Within r²SCAN+rVV10, Na3GeSe3 (space group P21/c) is found to have an electron density of states mass of 1.5 m_e, an effective density of conduction states at 300 K of 4.8e+19 per cm³, a distance to the next conduction band of 0.19 eV, a hole mass of 1.1 m_e, a hole density of states mass of 1.7 m_e and an effective density of valence states at 300 K of 5.4e+19 per cm³.
Hf2VAuN (space group P4/mmm) was studied in r²SCAN with spin–orbit coupling, where its orbital moments (spins along c, V) equals -0.039 μB and its orbital moments (spins along a, V) equals -0.040 μB.
Within DFT (r2SCAN), K3LiSiO4 (space group P21/c) is found to have an electron mass (along b) of 0.50 m_e and an electron mass (across that direction) of 0.51 m_e.
Within r²SCAN shifted to the HSE06 gap, Ba3SrBe2O6 (barium strontium beryllium oxide) (space group P-3m1) is found to have a refractive index at long wavelengths of 1.83, an electronic permittivity of 3.33, a refractive index at 589 nm of 1.86, a birefringence at long wavelengths of 0.047, a birefringence at 589 nm of 0.054 and a Abbe number of 33.